Simulation summary

monoclinic Ga2IrSr2 [C2/m], neutral V_Sr (next to 5 Ga and 3 Ir), 30-atom cell, μi = μi(pure element) by DFT-r2SCAN => formation energy 2.37 eV
trigonal C2N2Nb3Ta5 [P3m1], neutral V_Ta (site 3 of 5), 48-atom cell, μi = μi(pure element) by rMS-RPBEl (remark: doubtful: it includes the strain energy of another functional's geometry) => formation energy 2.83 eV
trigonal As2MgO6 [P-31m], neutral V_As, 27-atom cell, μi = μi(pure element) by DFT-HSE06 (remark: doubtful: it includes the strain energy of another functional's geometry) => formation energy 12.65 eV
perovskite KNiF3 [Pm-3m], neutral Ni vacancy, 40-atom cell, from the pure elements by TPSS (remark: doubtful: it includes the strain energy of another functional's geometry) => formation energy 2.86 eV
rhombohedral Ir2SrZn [R-3m], neutral Sr_i, 32-atom cell, μi = μi(pure element) by optPBE-vdW (remark: doubtful: it includes the strain energy of another functional's geometry) => formation energy 0.67 eV
trigonal As6BiK3Se12 [P-3], neutral K_i, 44-atom cell, μi = μi(pure element) by MS0 (remark: doubtful: it includes the strain energy of another functional's geometry) => formation energy -0.06 eV
triclinic CdPbSnTe3 [P1], neutral Pb_Te (next to 3 Cd, 2 Pb and 1 Sn), 36-atom cell, μi = μi(pure element) by BEEF-vdW (remark: doubtful: it includes the strain energy of another functional's geometry) => formation energy 1.60 eV
tetragonal Ge5Si6Sn [P-4m2], neutral Sn_Ge (site 1 of 3), 24-atom cell, μi = μi(pure element) by DFT-PBEsol => formation energy 0.42 eV
trigonal Cd2EuSb2 [P-3m1], neutral Cd_i, 30-atom cell, μi = μi(pure element) by SevenNet-l3i5 (machine-learned potential) => formation energy 0.84 eV
rhombohedral MgPd4ScSn2 [R-3m], neutral Mg_Sc, 32-atom cell, μi = μi(pure element) by GAM (remark: doubtful: it includes the strain energy of another functional's geometry) => formation energy 0.56 eV
Li6NCl3 [P-3m1], neutral Li vacancy (next to 3 Li and 3 N), 40-atom cell, from the pure elements by AM05 (remark: doubtful: it includes the strain energy of another functional's geometry) => formation energy 1.29 eV
rhombohedral C5Nb4Ta [R-3m], neutral V_C (site 1 of 3), 40-atom cell, μi = μi(pure element) by DFT-HSE06 (remark: doubtful: it includes the strain energy of another functional's geometry) => formation energy 0.30 eV
triclinic As4Ga6InP3 [P1], neutral P_As (site 4 of 4), 28-atom cell, μi = μi(pure element) by TM (remark: doubtful: it includes the strain energy of another functional's geometry) => formation energy -0.06 eV
orthorhombic AlGa3N4 [Pmm2], neutral V_Ga (site 1 of 2), 32-atom cell, μi = μi(pure element) by DFT-PBEsol => formation energy 7.58 eV
orthorhombic AlNaP2S6 [Fdd2], neutral Li_i, 40-atom cell, μi = μi(pure element) by DFT-HSE06 (remark: doubtful: it includes the strain energy of another functional's geometry) => formation energy -0.02 eV
tetragonal BrC2CsN2Ni [I4/mmm], neutral C_N, 28-atom cell, μi = μi(pure element) by DFT (LDA) (remark: doubtful: it includes the strain energy of another functional's geometry) => formation energy 3.31 eV